First-principles data

| Compound | Symmetry | Case | Method | Remark | Result |
|---|---|---|---|---|---|
| zinc orthosilicate-II | - | rhenium at the silicon position (Re_{Si}), substituted fraction x = 1/4 | LDA+U | - | net magnetic moment of the simulation cell (spin only) 1.073 Bohr magnetons; maximum site-projected spin moment 0.783 Bohr magnetons |
| Pt₂Co₂SiGe | P4mm, no. 99 | aluminum at the silicon position (Al_{Si}), substituted fraction x = 1/4 | PBEsol+DMFT | - | highest long-lived on-site d-electron moment in the paramagnetic (PM) phase 0.602 Bohr magnetons; instantaneous d-shell moment (maximum over sites) 1.480 Bohr magnetons |
| Ti3Au4 | I4/mmm | neutral Au vacancy (14-fold site), 35-atom cell | r2SCAN | - | DOS within ~0.4 eV of EF 0.572 states/eV per atom; DOS spin polarization near EF 11.24 %; net magnetic moment of the simulation cell (spin only) 3.106 Bohr magnetons; maximum site-projected spin moment 0.636 Bohr magnetons |
| ZnGeO3 | Pnma | In substituting for Zn, 1 in 8 | SOGGA11 | doubtful | ΔE_sub 1.09 eV |
| Co₃Cu(112̄0) slab | R3̄m, no. 166 | 7.4 Å slab | PBEsol | - | work function 4.46 eV |
| B₆N₅P | Pmm2, no. 25 | neutral vacancy on the boron sublattice (V_{B}) (site 4 of 4), supercell size: 48 atoms | PBEsol | - | DOS within ~0.4 eV of EF 0.069 states/eV per atom |
| WPd₂Ag | P4/mmm, no. 123 | neutral vacancy on the silver sublattice (V_{Ag}), relative to the pure elements, supercell of 32 atoms | PET-MAD-S 1.6 (machine-learned potential) | - | E_form 1.17 eV |
| RhCoZnAl(1 1 0) slab | F4̄3m, no. 216 | 8.2 Å slab | PBEsol | doubtful | DOS spin polarization near EF -43.15 % |